Computed values

| formula | symmetry | system | theory | density of states within about 0.4 eV of the Fermi energy [states/eV per atom] |
|---|---|---|---|---|
| Hf5Te4 | I4/m | Y substituting for Hf (12-fold site), 20% Y | SG4 | 0.724 |
| rhombohedral Ta$_{6}$TiC$_{7}$ | R-3m, rhombohedral | point defect N$_{C}$ (site 1 of 4), 14.3% N | LAK | 0.308 |
| monoclinic TaNbGe$_{4}$ | C2/m, monoclinic | - | DFT (PBEsol) | 0.304 |
| Mo2C | Pbcn | - | MS2 | 0.569 |